Simulation summary

## cluster of 6 Au atoms on freestanding single-layer MoS2 with one S vacancy per 16 top-layer S sites, lowest heaped or upright form
r²SCAN+rVV10 results
shortest Au-Au distance in the cluster: 2.58 Å
minimum distance to surface S atoms: 2.29 Å
Q_Bader of the cluster: -0.25 e
cluster-projected net spin moment, Hirshfeld scheme: 0.0 μB
binding energy of the cluster to the surface, relative to the free cluster in the same frozen geometry (positive if bound): 5.36 eV

## Au6 cluster adsorbed on clean TiC(100), lowest heaped or upright form
r²SCAN+rVV10 results
shortest Au-Au distance in the cluster: 2.63 Å
minimum distance to surface C atoms: 2.07 Å
Q_Bader of the cluster: -0.64 e
cluster-projected net spin moment, Hirshfeld scheme: 0.0 μB
binding energy of the cluster to the surface, relative to the free cluster in the same frozen geometry (positive if bound): 9.06 eV

## Au_2 on NH-terminated TiN(111), NH filling every site of the next N layer, lowest heaped or upright form
r²SCAN+rVV10 results
remark: an idealized termination
shortest Au-Au distance in the cluster: 2.49 Å
minimum distance to surface N atoms: 2.12 Å
Q_Bader of the cluster: -0.23 e
cluster-projected net spin moment, Hirshfeld scheme: 0.0 μB
binding energy of the cluster to the surface, relative to the free cluster in the same frozen geometry (positive if bound): 1.59 eV

## a 2-atom Au cluster on bare monoclinic HfO2(-111), lowest heaped or upright form
r²SCAN+rVV10 results
shortest Au-Au distance in the cluster: 2.47 Å
minimum distance to surface O atoms: 2.09 Å
Q_Bader of the cluster: -0.11 e
cluster-projected net spin moment, Hirshfeld scheme: 0.0 μB
binding energy of the cluster to the surface, relative to the free cluster in the same frozen geometry (positive if bound): 1.82 eV

## Au2 cluster on Cu(111), lowest heaped or upright form
r²SCAN+rVV10 results
shortest Au-Au distance in the cluster: 2.52 Å
minimum distance to surface Cu atoms: 2.50 Å
Q_Bader of the cluster: -0.41 e
cluster-projected net spin moment, Hirshfeld scheme: 0.0 μB
binding energy of the cluster to the surface, relative to the free cluster in the same frozen geometry (positive if bound): 2.85 eV

## gold cluster (n = 2) on a monolayer WSe2 support, lowest flat-lying form
r²SCAN+rVV10 results
shortest Au-Au distance in the cluster: 2.54 Å
minimum distance to surface Se atoms: 2.71 Å
Q_Bader of the cluster: -0.10 e
cluster-projected net spin moment, Hirshfeld scheme: 0.0 μB
binding energy of the cluster to the surface, relative to the free cluster in the same frozen geometry (positive if bound): 1.09 eV

## Au3 cluster on Mo(110), lowest flat-lying form
r²SCAN+rVV10 results
shortest Au-Au distance in the cluster: 2.92 Å
minimum distance to surface Mo atoms: 2.68 Å
Q_Bader of the cluster: -1.54 e
cluster-projected net spin moment, Hirshfeld scheme: 0.0 μB
binding energy of the cluster to the surface, relative to the free cluster in the same frozen geometry (positive if bound): 9.35 eV

## Au3 cluster adsorbed on clean GaN(10-10), lowest heaped or upright form
r²SCAN+rVV10 results
shortest Au-Au distance in the cluster: 2.55 Å
minimum distance to surface N atoms: 2.18 Å
Q_Bader of the cluster: -0.24 e
cluster-projected net spin moment, Hirshfeld scheme: 0.7 μB
binding energy of the cluster to the surface, relative to the free cluster in the same frozen geometry (positive if bound): 4.30 eV

## Au_4 on α-Al2O3(0001) with 15.3 μ-OH per nm² (hydroxylated surface), lowest flat-lying form
r²SCAN+rVV10 results
remark: the flat form may be barely stable, or a saddle; the flat form isn't level
shortest Au-Au distance in the cluster: 2.67 Å
minimum distance to surface H atoms: 2.31 Å
Q_Bader of the cluster: -0.10 e
cluster-projected net spin moment, Hirshfeld scheme: 0.0 μB
binding energy of the cluster to the surface, relative to the free cluster in the same frozen geometry (positive if bound): 1.66 eV

## gold cluster (n = 6) on a monolayer WS2 support, lowest heaped or upright form
r²SCAN+rVV10 results
shortest Au-Au distance in the cluster: 2.59 Å
minimum distance to surface S atoms: 2.37 Å
Q_Bader of the cluster: -0.08 e
cluster-projected net spin moment, Hirshfeld scheme: 0.0 μB
binding energy of the cluster to the surface, relative to the free cluster in the same frozen geometry (positive if bound): 2.13 eV

## Au5 cluster on Ti(0001), lowest flat-lying form
DFT-PBEsol results
remark: the program warned about an electronic state; the slab's magnetism may be an artefact
shortest Au-Au distance in the cluster: 2.90 Å
minimum distance to surface Ti atoms: 2.57 Å
cluster-projected net spin moment, Hirshfeld scheme: 0.0 μB
binding energy of the cluster to the surface, relative to the free cluster in the same frozen geometry (positive if bound): 17.64 eV

## Au4 cluster adsorbed on clean AlN(10-10), lowest flat-lying form
r²SCAN+rVV10 results
shortest Au-Au distance in the cluster: 2.58 Å
minimum distance to surface N atoms: 2.17 Å
Q_Bader of the cluster: -0.91 e
cluster-projected net spin moment, Hirshfeld scheme: 0.0 μB
binding energy of the cluster to the surface, relative to the free cluster in the same frozen geometry (positive if bound): 6.24 eV